Calculated properties

Crystal, Symmetry, Case, Theory, Remark, Result
Ti2MoC, C2/m, on the lattice of Ti2NbC, PBEsol, without LO-TO splitting, ω_max(Γ) 634 cm-1
rhombohedral NaLiSn2I6, "R3, rhombohedral", -, r2SCAN, doubtful, CBM effective mass 0.54 mₑ